First-principles data

ωB97X-D3(BJ) run on gas-phase transition state leading from RhCl3 and Cl2 to the oxidative-addition product RhCl5, on the singlet surface (remark: spin-contaminated) finished: unsigned imaginary frequency νi = 24 cm⁻¹, sum of Hirshfeld atomic charges Σq over the fragment from reactant 1 = 0.22 e, unsigned net spin population on reactant 1's atoms = 0.83
ωB97X-D3(BJ) run on transition state of the gas-phase ligand exchange Ti(CH3CH(CH3)O)4 + SiH2Cl2 → Ti(CH3CH(CH3)O)3Cl + SiH2ClOCH(CH3)2, on the singlet surface finished: unsigned imaginary frequency νi = 71 cm⁻¹, sum of Hirshfeld atomic charges Σq over the fragment from reactant 1 = 0.16 e
ωB97X-D3(BJ) run on the transition state of the gas-phase oxidative addition Ir(CH2CHCH2)(CO)2 + CH3CH2I → Ir(CH2CHCH2)(C2H5)I(CO)2, singlet path finished: unsigned imaginary frequency νi = 495 cm⁻¹, sum of Hirshfeld atomic charges Σq over the fragment from reactant 1 = -0.04 e
ωB97X-D3(BJ) run on the transition state of the gas-phase protolysis SiHCl3 + CH3C(O)OH → SiCl3OC(CH3)(O) + H2, singlet path finished: unsigned imaginary frequency νi = 824 cm⁻¹, Si···H separation in the additional bonding contact between the reactants = 2.25 Å, Si-H Mayer bond order (extra bond between the reactants) = 0.13, sum of Hirshfeld atomic charges Σq over the fragment from reactant 1 = -0.21 e
ωB97X-D3(BJ) run on first-order saddle point on the gas-phase protolysis pathway from WOF2I2 + HI to WOFI3 + HF, on the singlet surface finished: unsigned imaginary frequency νi = 686 cm⁻¹, sum of Hirshfeld atomic charges Σq over the fragment from reactant 1 = -0.14 e
ωB97X-D3(BJ) run on saddle point of the gas-phase Ti(CH3)Cl3 + HN(CH3)2 → Ti(N(CH3)2)(CH3)Cl2 + HCl protolysis step, on the singlet surface finished: unsigned imaginary frequency νi = 509 cm⁻¹, sum of Hirshfeld atomic charges Σq over the fragment from reactant 1 = -0.17 e
ωB97X-D3(BJ) run on gas-phase ligand-exchange TS for TiF4 + SiCl(CH3)3 → TiClF3 + SiF(CH3)3, on the singlet surface finished: unsigned imaginary frequency νi = 175 cm⁻¹, sum of Hirshfeld atomic charges Σq over the fragment from reactant 1 = -0.14 e
B3LYP-D4/C-PCM run on oxidised Ti nitride surface cluster Ti(OH)3-NHTi(OH)3, first transition state of aqueous Ti-N bond cleavage by HBr, 3 further explicit waters, etchant at 1 mol/L, its parts already together, a path on which the metal first binds the new group; at this point: Ti-Br forms finished: imag. freq. (abs. value) = 37 cm⁻¹
ωB97X-D3(BJ) run on transition state of the gas-phase ligand exchange MoF5 + Al(N(CH3)2)3 → Mo(N(CH3)2)F4 + Al(N(CH3)2)2F, doublet (S = 1/2) path, step 2 of 2 finished: unsigned imaginary frequency νi = 80 cm⁻¹, sum of Hirshfeld atomic charges Σq over the fragment from reactant 1 = -0.15 e, sum of atomic spin populations over the first reactant = 0.97
ωB97X-D3(BJ) run on first-order saddle point on the gas-phase protolysis pathway from MoHCl3 + H2 to MoH2Cl2 + HCl, triplet pathway finished: unsigned imaginary frequency νi = 599 cm⁻¹, Mo···H separation in the additional bonding contact between the reactants = 1.99 Å, Mo-H Mayer bond order (extra bond between the reactants) = 0.19, sum of Hirshfeld atomic charges Σq over the fragment from reactant 1 = -0.02 e, sum of atomic spin populations over the first reactant = 1.97
ωB97X-D3(BJ) run on transition state of the gas-phase oxidative addition Rh(C2H4)Cp + SiHCl3 → RhH(SiCl3)(C2H4)Cp, on the singlet surface finished: unsigned imaginary frequency νi = 162 cm⁻¹, sum of Hirshfeld atomic charges Σq over the fragment from reactant 1 = -0.04 e
ωB97X-D3(BJ) run on transition state of the gas-phase abstraction Pt(acac)2 + Cl → Pt(CH3C(O)CHC(CH2)O)(acac) + HCl, doublet path; acac: acetylacetonate finished: unsigned imaginary frequency νi = 1090 cm⁻¹, C···Cl separation in the additional bonding contact between the reactants = 2.83 Å, C-Cl Mayer bond order (extra bond between the reactants) = 0.13, sum of Hirshfeld atomic charges Σq over the fragment from reactant 1 = 0.18 e, sum of atomic spin populations over the first reactant = 0.57
ωB97X-D3(BJ) run on the transition state of the gas-phase oxygen transfer MoCp(CO)(NO) + N2O → MoOCp(CO)(NO) + N2, singlet path finished: unsigned imaginary frequency νi = 434 cm⁻¹, d(Mo–N) of the shorter extra bond linking the two reactants = 2.03 Å, Mo–N Mayer bond order (shorter extra bond linking the reactants) = 0.60, r(Mo-N) for the longer additional inter-reactant bond = 3.11 Å, MBO(Mo–N) for the longer additional inter-reactant bond = 0.15, sum of Hirshfeld atomic charges Σq over the fragment from reactant 1 = 0.53 e
ωB97X-D3(BJ) run on transition state of the gas-phase ligand exchange Rh(EtCp)(cod) + AlH3 → RhH(cod) + AlH2(EtCp), singlet path, step 1 of 2; cod: 1,5-cyclooctadiene finished: unsigned imaginary frequency νi = 221 cm⁻¹, Rh···Al separation in the additional bonding contact between the reactants = 2.96 Å, Rh-Al Mayer bond order (extra bond between the reactants) = 0.20, sum of Hirshfeld atomic charges Σq over the fragment from reactant 1 = 0.27 e
ωB97X-D3(BJ) run on first-order saddle point on the gas-phase protolysis pathway from MoCl5 + HBr to MoBrCl4 + HCl, doublet pathway finished: unsigned imaginary frequency νi = 559 cm⁻¹, sum of Hirshfeld atomic charges Σq over the fragment from reactant 1 = 0.01 e, sum of atomic spin populations over the first reactant = 0.98
B3LYP-D4/C-PCM run on second transition state in the aqueous cleavage of the Ga-O bond of Ga(OH)2(H2O)-OIn(OH)2(H2O) (a cluster model of an oxide of In, Ga, Zn or Sn, such as IGZO or ITO) by H3PO4, 3 further explicit waters, etchant at 1 mol/L, a path on which the metal first binds the new group; at this point: Ga-O breaks finished: imag. freq. (abs. value) = 44 cm⁻¹